Calculated properties

formula & space group & case & method & remark & result \\
\hline
Re_2 cluster on monolayer MoTe$_{2}$ & - & non-reacted adsorption configuration & r²SCAN+rVV10 & this method missed its lab check; rests on an intact structure that is metastable against reacting with the surface & energy of the heaped or upright form less the flat-lying form -0.62 eV \\
clean (110)-oriented GaAs surface & - & reaction Mg (adatom) + Ga (top layer) → Mg (top layer) + Ga (adatom) (incorporation of an adatom), surface cell area 1.35 nm² & ωB97M-V//r²SCAN+rVV10 & not checked against measurements & incorporation energy (negative if favourable) -0.46 eV \\
β-Si$_{3}$N$_{4}$(0001) surface with 6.0 OH and 6.0 NH groups per nm² & - & N atom (in C8H25N4Ti; bonded to 2 C and Ti; one of 3 alike) of reacted Ti(NMe2)4 (turned into C8H25N4Ti (with H from the slab, on O)), areal coverage of 0.67 per square nanometer & r²SCAN ΔSCF on r²SCAN+rVV10 geometries & not checked against measurements; the surface is metastable, as it has a lower form; other products may be lower & core-level N 1s binding-energy shift (relative to N bonded to 2 C and Ti in gaseous Ti(NMe2)4) 0.07 eV; initial-state part of the N 1s shift (relative to N bonded to 2 C and Ti in gaseous Ti(NMe2)4) 0.99 eV; final-state (screening) part of the N 1s shift (relative to N bonded to 2 C and Ti in gaseous Ti(NMe2)4) -0.92 eV \\
(Ca, Sn)-codoped w-AlN with Ca on 4.17% and Sn on 4.17% of cation sites & - & stress-free, single Al$_{44}$Ca$_{2}$Sn$_{2}$N$_{48}$ special quasirandom structure, collective polarization reversal through the hexagonal-BN-like intermediate & PBEsol & not checked against measurements & switching barrier 201.6 meV per formula unit; energy of the reversed state relative to the start, with the dopants left in place 3.8 meV per formula unit; spontaneous polarization (half the charge switched along c) 129.9 μC/cm² \\
amorphous In-Ga-Zn oxide (In:Ga:Zn = 2:1:2) & - & O atom (bonded to 1 In, 2 Ga and 1 Zn; to 1 In, 1 Ga and 2 Zn without the defect; 2.05 Å from the defect) at an O vacancy (charge +2; the missing O was bonded to 2 In, 1 Ga and 1 Zn; nearest metals Ga at 2.1 Å, Zn at 2.4 Å, In at 2.4 Å, In at 2.7 Å and Ga at 3.0 Å) & HSE06 on r²SCAN geometries & such values missed their lab check; a learned potential made the glass; includes a lasting rearrangement of the glass; the sign means little, as η is near 1 & quadrupole coupling C_Q of ¹⁷O -2.72 MHz \\
gas-phase ligand exchange Ru(CH$_{2}$CHCH$_{2}$)$_{2}$(cod) + SiH$_{2}$Cl$_{2}$ ⟶ Ru(CH$_{2}$CHCH$_{2}$)Cl(cod) + SiH$_{2}$ClCH$_{2}$CHCH$_{2}$ & - & cod: 1,5-cyclooctadiene & PBE0-D3(BJ)//ωB97X-D3(BJ) & not checked against measurements & reaction enthalpy at 298 K 70.6 kJ/mol \\
substitutional Rh at a top-layer Si site of the Si-terminated PtSi(011) surface & - & rhodium atom shifts off its nominal site on relaxing, crystal axes b < a < c & BEEF-vdW on rescaled rev-vdW-DF2 geometries & the same calculation in rev-vdW-DF2 missed its lab check on pure metals & substitution energy (Rh taken from solid Rh, Si returned to solid Si) 1.07 eV; segregation energy (from the like site 5.1 Å deep, negative if this site is favored) -0.35 eV \\
aqueous cleavage of the Ge-Ge bond of Ge(OH)-Ge at a corner of a ten-atom cage cut from germanium and capped with H, as on a (111) face (a cluster model of germanium) by water & - & 3 additional explicit water molecules, pure water, associative mechanism & PBE0-D3(BJ)/SMD//B3LYP-D4 & this method missed its lab check; in ωB97M-V/SMD it lies below a neighboring minimum, so is no barrier from that side & Gibbs energy of the first transition state relative to the separated reactants (Ge-O forms and 2 H transfers, 25 °C) 119.1 kJ/mol; Gibbs energy of the third transition state relative to the separated reactants (H transfer, 25 °C) 127.8 kJ/mol; Gibbs energy of the fourth transition state relative to the separated reactants (H transfer, 25 °C) 130.3 kJ/mol \\
reaction N2H4* → 2 NH2* on Ru(10-15) precovered with 2.2 tmm per nm² & - & 1.35 nm² cell, tmm: trimethylenemethane & r²SCAN+rVV10//rev-vdW-DF2 & the same calculation in rev-vdW-DF2 missed its lab check on clean surfaces' barriers; the layer has a lower arrangement that the search missed; counts from the reactant's rearranged layer; the search may have missed a lower arrangement of the layer & reverse activation barrier from the separately adsorbed products 3.10 eV; energy of the transition state less that on the clean surface, both relative to the gas 0.46 eV \\
amorphous In2O3 & - & O atom (bonded to 4 In; 3.02 Å from the defect) at an O vacancy (charge 0; the missing O was bonded to 3 In; nearest metals In at 1.8 Å, In at 2.0 Å, In at 2.6 Å, In at 3.5 Å and In at 3.8 Å) & r2SCAN & such values missed their lab check; a learned potential made the glass; the structure isn't a minimum in HSE06 & quadrupole coupling C_Q of ¹⁷O 1.45 MHz; field-gradient asymmetry η 0.49 \\
tetragonal TaAl$_{3}$ & I4/mmm & D022 structure, shear on the (001) plane in the [010] direction, remaining stresses relaxed to zero & RPBE & not checked against measurements; in r2SCAN an instability sets in before the peak & engineering shear strain at the peak stress 28 % \\
clean (100) facet of the cubic polymorph of TaN (distorted structure) & - & surface Ta atom (bonded to 5 N, and to O of the adsorbate; 0.6 Å below the adsorbate-free surface's top heavy atom; one of 3 alike) beside intact adsorbed Si(OEt)4, areal coverage of 0.65 per square nanometer & r²SCAN on r²SCAN+rVV10 geometries & the thin slab distorts; the surface is metastable, as it has a lower form & Bader charge of Ta (ground state) 1.86 e; Bader charge of Ta (with the core hole, counting its charge) 1.36 e; range of the initial-state Ta 4f7/2 shifts over the like atoms (highest less lowest) 0.06 eV \\
polar orthorhombic (Pca21) ZrO$_{2}$ with Zn on 6.25% of the cation sites and W on 6.25% of the cation sites & - & fully relaxed, one Zr$_{28}$Zn$_{2}$W$_{2}$O$_{64}$ SQS, lowest unconstrained polarization switching pathway found for 32 f.u. & r2SCAN & not checked against measurements & switching barrier 4.4 meV per formula unit \\
Mn substituting for Ti at the coincidence interface of C54 TiSi2(001) with Ta-terminated WC-type TaN(0001) & - & one solute atom per 1.38 nm², matched at 7:19 surface cells, rotated by 4.2°, TaN strained by -1.2% and -1.8%, with a the shortest axis and c the longest & PBEsol & the same calculation in r2SCAN missed its lab check; an idealized interface, with no sites tried inside the TaN; the conductor would break within itself first & Rice-Wang change in the work of separation per solute atom (negative if embrittling) (solute on the TaN fracture surface) 1.85 eV \\
MgZnSe2 & P-4m2 & interstitial As, an ordered alloy, with the pure elements as reservoirs & HSE06 & a lower state may be missing; not checked against measurements & formation energy with Fermi level in mid gap 2.92 eV; most stable charge with Fermi level in mid gap 1 e; formation energy with Fermi level at valence band top (charge +1) 1.45 eV; formation energy with Fermi level at valence band top (charge 0) 3.10 eV; formation energy with Fermi level at valence band top (charge -1) 5.09 eV \\
Be-Si co-doped h-BN-like AlN (8.33% Be, 8.33% Si of cation sites), constrained to be planar & - & fully relaxed, single Al$_{40}$Be$_{4}$Si$_{4}$N$_{48}$ SQS & r²SCAN+rVV10 & - & mean Bader charge of Al 2.53 e; mean Bader charge of Be 1.75 e; mean Bader charge of Si 3.17 e; mean Bader charge of N -2.52 e \\